Simulation summary

At the rVV10 level, ordered HfS<sub>1.5</sub>Te<sub>0.5</sub> in Pm shows a density of states within about 0.2 eV of the Fermi level of 0.079 states/eV per atom, a shear modulus (Hill average) of 20.17 GPa, a Young's modulus (Hill average) of 50.08 GPa and a Poisson's ratio (Hill average) of 0.241. According to r²SCAN, HfRuFeGa in F-43m has a density of states within about 0.2 eV of the Fermi level of 0.985 states/eV per atom, a mean Fermi velocity of 1.912 10⁵ m/s, a spin polarisation near the Fermi level of -90.60 % and a largest spin moment on one atom of 1.364 μB. According to HSE06, Au<sub>2</sub>Zn<sub>2</sub>In in I4/mmm has a density of states within about 0.2 eV of the Fermi level of 0.286 states/eV per atom. According to SCAN+rVV10, a slab model of the (100) surface of ScGeTe (about 10 Å thick (on the ordered crystal's own axes), with Se for the outermost Te) (remark: doubtful) has a density of states within about 0.2 eV of the Fermi level of 0.321 states/eV per atom.